Computed values

* germanium telluride (GeTe), isolated sheet: optB88-vdW mean in-plane Young's modulus of the sheet 30.44 N/m
* SnSSe, isolated sheet: r2SCAN meta-GGA mean in-plane Young's modulus of the sheet 68.80 N/m
* CdZnCl₄, isolated sheet: DFT (PBEsol) mean in-plane Young's modulus of the sheet 32.75 N/m
* hafnium disulfide (HfS₂), isolated sheet: rev-vdW-DF2 mean in-plane Young's modulus of the sheet 86.84 N/m